DFT results

1. W self-diffusion along the Σ9 (221)[1-10] symmetric tilt grain boundary in bcc W: PBEsol (remark: the same calculation in r2SCAN missed its lab check) activation energy including any defect formation (along [1-10]) 1.57 eV, activation energy including any defect formation (along [11-4]) 2.67 eV
2. lattice diffusion of Re in fcc Rh: RPBE (remark: the same calculation in r2SCAN missed its lab check; not relaxed in its magnetic state) activation energy including any defect formation 4.20 eV
3. B transport along the Σ11 (113)/[1-10] symmetric tilt grain boundary in face-centred cubic Ir: RPBE (remark: the same calculation in r2SCAN missed its lab check) activation energy including any defect formation (along [1-10]) 2.04 eV, activation energy including any defect formation (along [33-2]) 2.45 eV, activation energy in the easiest direction minus the bulk's -0.22 eV, activation energy in the easiest direction minus the bulk's, plus the segregation energy -1.26 eV
4. diffusion of Cr along the (10-12)[1-210] symmetric tilt GB in hcp Ru: RPBE (remark: the same calculation in r2SCAN missed its lab check) activation energy including any defect formation (along [1-210]) 3.50 eV, activation energy including any defect formation (along [10-1-1]) 3.86 eV
5. H diffusion along the Ir(111)/N-terminated TiN(111) coincidence interface, 16:13 lattice match, 13.9° rotation, strains of 0.8% and 0.8% in TiN: PBEsol (remark: the same calculation in r2SCAN missed its lab check; an idealized interface) activation energy including any defect formation (along [-101]) 0.97 eV, activation energy including any defect formation (along [1-21]) 0.97 eV, activation energy in the easiest direction minus the bulk's 0.54 eV, activation energy in the easiest direction minus the bulk's, plus the segregation energy -0.55 eV
6. O grain-boundary diffusion in fcc Au along the Σ5 (210)[001] symmetric tilt boundary: RPBE (remark: the same calculation in r2SCAN missed its lab check) activation energy including any defect formation (along [001]) 0.26 eV, activation energy including any defect formation (along [1-20]) 0.34 eV, activation energy in the easiest direction minus the bulk's -0.30 eV, activation energy in the easiest direction minus the bulk's, plus the segregation energy -0.75 eV
7. Si transport along the Σ11 (113)/[1-10] symmetric tilt grain boundary in face-centred cubic Al: PBEsol (remark: the same calculation in r2SCAN missed its lab check) activation energy including any defect formation (along [1-10]) 0.96 eV, activation energy including any defect formation (along [33-2]) 1.29 eV, activation energy in the easiest direction minus the bulk's -0.32 eV, activation energy in the easiest direction minus the bulk's, plus the segregation energy -0.43 eV
8. diffusive transport of cobalt in the bulk of copper: r2SCAN+rVV10 (remark: the same calculation in r2SCAN missed its lab check) activation energy including any defect formation 2.11 eV